Ru6Cd5P in Immm, at 20 GPa / r2SCAN / longest Cd–neighbour distance in the first coordination sphere: 3.235 Å / relative change in volume ΔV/V0: -10.04 %
Ni3Pt4CoSi4 in Pm / r2SCAN / formation energy: -0.56 eV atom⁻¹
Ag2Au7 in P-31m / HSE06 / lowest Γ-point phonon frequency excluding acoustic modes (imaginary reported as negative): 46.25 1/cm
Mg2Ir3Ga in R-3m / TPSS (remark: doubtful: it includes the strain energy of another functional's geometry) / formation energy: -0.29 eV atom⁻¹
Pd3Se4 in C2/m, -1.5% strain along [100], no Poisson relaxation / PBEsol / calculated VBM–CBM gap: 0.00 eV
Mn3Ir in Pm-3n / PBEsol (remark: not the ground state) / average volume per atom: 11.7 Å^3/atom
Fe8Co3Pt2Ni3 in Amm2, -0.8% biaxial strain in the (100) plane / PET-OMat-S (machine-learned potential) / strain energy per atom: 1.410 meV per atom / ⟨σ∥⟩ (tension positive): -2.370 GPa
Ag2CaBaTe2F2 in P4mm, at the lattice parameters of BaSrAg2Te2F2 / r2SCAN / average distance from each atom to its closest neighbor: 2.715 Å / mean bond length between the Ca site and its 4 nearest neighbours: 2.468 Å
YBiS in P4/nmm / rev-vdW-DF2 / formation energy: -1.34 eV atom⁻¹
Sn2MoS2Se4 in C2/m / r2SCAN+rVV10 / net spin moment: 0.22 μB/atom
WVCN in P3m1, -0.8% axial strain in the [1-100] direction / r2SCAN / average volume per atom: 9.6 Å^3/atom
Sn4C2TeSe in P-6m2 / HSE06 / calculated VBM–CBM gap: 0.00 eV
BaAu2HfS4 in I222 / PET-OMAD-S (machine-learned potential) / formation energy: -1.10 eV atom⁻¹
Hf2CAs in P63/mmc / vdW-DF-cx / D(E) averaged from about 0.2 eV below to about 0.2 eV above EF: 0.557 states/eV per atom
AlTeS in P21/c / PBEsol / average volume per atom: 22.7 Å^3/atom
ScGeSbSe4 in R3m / rev-vdW-DF2 / formation energy: -0.76 eV atom⁻¹
Ni3Al3Co2 in Pm, at the lattice parameters of Co2Pd3Ni3 / r2SCAN+rVV10 / net spin moment: 0.46 μB/atom
perovskite GaYO3 / PBEsol / harmonic average of the effective mass of holes over crystal directions: 1.131 m0
BaB2GeO6 in R-3 / SevenNet-l3i5 (machine-learned potential) / bulk modulus B: 111 GPa
C2N4O4Te3 in C2/c, at p = 6 GPa / r2SCAN+D3(BJ) / average volume per atom: 14.0 Å^3/atom
Ga6SbN2As5 in Cm / r2SCAN / Sb-site bond distance averaged over the first neighbor shell: 2.652 Å
2H-TaSe2 in P63/mmc, -1.2% uniaxial strain along [1-100] / HSE06+D3(BJ) / D(E) averaged from about 0.2 eV below to about 0.2 eV above EF: 0.635 states/eV per atom / strain energy per atom: 1.404 meV per atom / uniaxial stress (tension positive): -1.879 GPa
C4H8N10O8 in P-1, -3% equibiaxial strain in (001) / vdW-DF2 / calculated lowest direct band-gap energy E_dir: 2.707 eV
InAu6La2 in Fm-3m / PBEsol (remark: doubtful) / D(E) averaged from about 0.2 eV below to about 0.2 eV above EF: 0.559 states/eV per atom